| crystal | symmetry | system | theory | remark | result |
|---|---|---|---|---|---|
| hafnium nitride | Fm-3m, cubic | H randomly substituted for N, 2.9 per 100 lattice sites, or 6% of the N sites, atoms at rest, averaged over directions | PBEsol + Kubo-Greenwood | not checked against measurements | electrical resistivity in the T → 0 limit 29.1 μΩ cm; ρ_res/c (c = defect concentration) 10 μΩ cm per % of sites |
| Al2Sc | Fd-3m, cubic | atomic site-swapping disorder, long-range order parameter 0.76, where 1 is ordered and 0 random, atoms at rest, averaged over directions | PBEsol + Kubo-Greenwood | not checked against measurements | electrical resistivity in the T → 0 limit 124 μΩ cm |
| nickel monosilicide | Pnma, orthorhombic | random distribution of interstitial carbon, 6.2 per 100 lattice sites, begun on the site that a DFT search chose, atoms at rest, averaged over directions | r²SCAN + Kubo-Greenwood on PBEsol geometries | not checked against measurements; the interstitials may not be on their most stable site; another site could change it twofold or more; a cell changed shape, which a film might not allow; not fully relaxed | electrical resistivity in the T → 0 limit 148 μΩ cm; ρ_res/c (c = defect concentration) 24 μΩ cm per % of sites |
| NiAl | Pm-3m | antisite disorder, long-range order parameter 0.91, where 1 is ordered and 0 random, atoms at rest, averaged over directions | PBEsol + Kubo-Greenwood | not checked against measurements | electrical resistivity in the T → 0 limit 15.6 μΩ cm |
| amorphous Cu20Al80 (a-Cu20Al80) | - | melt-quenched, atoms at rest | r²SCAN + Kubo-Greenwood on PBEsol geometries | this method missed its lab check on glasses; a learned potential made the glass | resistivity at 0 K 27.5 μΩ cm |
| rhodium | Fm-3m, cubic | random distribution of interstitial carbon, 2.9 per 100 lattice sites, atoms at rest, averaged over directions | PBEsol + Kubo-Greenwood | not checked against measurements | electrical resistivity in the T → 0 limit 5.3 μΩ cm; ρ_res/c (c = defect concentration) 1.8 μΩ cm per % of sites |
| pentatitanium trisilicide | P6_3/mcm, hexagonal | randomly located silicon vacancy defects (V_Si), 6.2 per 100 lattice sites, or 17% of the Si sites, atoms at rest, averaged over directions | PBEsol + Kubo-Greenwood | not checked against measurements; may be somewhat high, as the method gives the perfect crystal a resistivity too; the host has few or slow carriers, so it may be off severalfold; run without spin, though such a defect may be magnetic | electrical resistivity in the T → 0 limit 141 μΩ cm; ρ_res/c (c = defect concentration) 23 μΩ cm per % of sites |
| TiSi | Pnma | randomly placed Ti atoms on Si sites, 12.0 per 100 lattice sites, or 24% of the Si sites, atoms at rest, averaged over directions | r²SCAN + Kubo-Greenwood on PBEsol geometries | not checked against measurements; may be somewhat high, as the method gives the perfect crystal a resistivity too; the host has few or slow carriers, so it may be off severalfold; run without spin, though such a defect may be magnetic; the lattice partly rebuilt itself on relaxing; a cell changed shape, which a film might not allow | electrical resistivity in the T → 0 limit 186 μΩ cm; ρ_res/c (c = defect concentration) 16 μΩ cm per % of sites |
| cobalt monosilicide | P2_13, cubic | random distribution of interstitial nitrogen, 12.0 per 100 lattice sites, atoms at rest, averaged over directions | PBEsol + Kubo-Greenwood | not checked against measurements; unreliable and perhaps mostly an artifact, as the method gives even the perfect crystal a sizable resistivity; the host has few or slow carriers, so it may be off severalfold; run without spin, though such a defect may be magnetic; not fully relaxed | electrical resistivity in the T → 0 limit 342 μΩ cm; ρ_res/c (c = defect concentration) 29 μΩ cm per % of sites |
| calcium monosilicide | Cmcm, orthorhombic | randomly located silicon vacancy defects (V_Si), 6.2 per 100 lattice sites, or 12% of the Si sites, atoms at rest, averaged over directions | r²SCAN + Kubo-Greenwood on PBEsol geometries | not checked against measurements; the host has few or slow carriers, so it may be off severalfold | electrical resistivity in the T → 0 limit 298 μΩ cm; ρ_res/c (c = defect concentration) 48 μΩ cm per % of sites |
| dimolybdenum nitride | I4_1/amd, tetragonal | Si randomly substituted for Mo, 6.2 per 100 lattice sites, or 9% of the Mo sites, atoms at rest, averaged over directions | LDA + Kubo-Greenwood on PBEsol geometries | not checked against measurements; the perfect host distorts too; even the perfect host changes shape in PBEsol, so it may not keep this structure; a cell changed shape, which a film might not allow | electrical resistivity in the T → 0 limit 107 μΩ cm; ρ_res/c (c = defect concentration) 17 μΩ cm per % of sites |
| amorphous CuAl2 (a-CuAl2) | - | melt-quenched, atoms at rest | r²SCAN + Kubo-Greenwood on PBEsol geometries | this method missed its lab check on glasses; a learned potential made the glass | resistivity at 0 K 38.5 μΩ cm |